{"formula": "ZrTaSi2O7", "sg": "C2", "xc": "PBEsol", "remark": "doubtful: the cells may be in different spin or electronic states, so their differences needn't come from the stated change", "atomic volume [Å3/atom]": 12}